r2SCAN, against HSE06's band edges run on wurtzite BeTe, Ag incorporated on the Be sublattice finished: Ag's acceptor level above the valence-band top = 0.16 eV, defect's deepest level, from the nearer band edge = 0.16 eV
r2SCAN+rVV10, against HSE06's band edges run on monoclinic MgCdSi2P4 [Pc], Ag incorporated on the Mg sublattice finished: Ag's acceptor level above the valence-band top = 0.58 eV, defect's deepest level, from the nearer band edge = 0.58 eV